DFT results

## CrVO4-type PVO4 (space group Cmcm), spins parallel
optPBE-vdW results
remark: doubtful: the cell isn't fully relaxed
total magnetic moment per atom: 0.33 Bohr magnetons per atom

## VMnCoPd (space group Pmmm, orthorhombic), at the lattice parameters of VMnCoNi
DFT (LDA) results
total magnetic moment per atom: 0.24 Bohr magnetons per atom

## LiZrCoSi (space group P4/nmm)
DFT-HSE06 results
total magnetic moment per atom: 0.29 Bohr magnetons per atom

## Sc₂FeCo₃ (space group R-3m, rhombohedral), +0.8% equibiaxial strain in (0001)
WC results
total magnetic moment per atom: 0.58 Bohr magnetons per atom

## Co₃Ir (space group Immm, orthorhombic)
DFT-r2SCAN results
total magnetic moment per atom: 1.74 Bohr magnetons per atom

## CrMnSe₄ (space group C2/m, monoclinic)
rev-vdW-DF2 results
total magnetic moment per atom: 0.86 Bohr magnetons per atom

## TiTaV₂O₆ (space group R3, rhombohedral)
BEEF-vdW results
total magnetic moment per atom: 0.48 Bohr magnetons per atom

## Li2Ti3VO8 (space group P4332)
DFT-HSE06 results
remark: not the ground state
total magnetic moment per atom: 0.21 Bohr magnetons per atom